MgZn2O3 in P6_3mc, #186, ε_[1-100] = +0.8%, uniaxial by rigid-ion Morse (force field) → strain energy per atom 0.213 meV/atom, uniaxial stress (tension positive) 0.741 GPa
MnFe3Ni4 in P2/m, #10, (001) in-plane biaxial strain of +1.5%, no out-of-plane cell relaxation by DFT-PBEsol (remark: doubtful) → strain energy per atom 6.518 meV/atom
Heusler FeCo2In in Fm-3m, +3% biaxial strain in the (001) plane, other dimensions held by PET-OMat-S (machine-learned potential) → strain energy per atom 23.18 meV/atom, mean in-plane stress σ_∥ (positive = tensile) 8.669 GPa
Mo2PtAg in Pmm2, +2% uniaxial strain along [001] by PET-OMAD-S (machine-learned potential) → strain energy per atom 5.426 meV/atom, uniaxial stress (tension positive) 5.669 GPa
SiWO5 in Pm, #6, +1% biaxial strain parallel to (001) by rev-vdW-DF2 → strain energy per atom 0.843 meV/atom, mean in-plane stress σ_∥ (positive = tensile) 1.098 GPa
HfZr3C4 in P4/mmm, #123, (001) in-plane biaxial strain of +1%, no out-of-plane cell relaxation by PET-MAD-S 1.6 (machine-learned potential) → strain energy per atom 4.234 meV/atom, mean in-plane stress σ_∥ (positive = tensile) 5.111 GPa
WMo in Pmm2, #25, ε_[010] = +2.4%, uniaxial by DFT-PBEsol (remark: doubtful) → strain energy per atom 9.130 meV/atom
CuAlO2 in I-42d, #122, +1.6% biaxial strain parallel to (001) by rigid-ion Morse (force field) → strain energy per atom 1.602 meV/atom, mean in-plane stress σ_∥ (positive = tensile) 1.654 GPa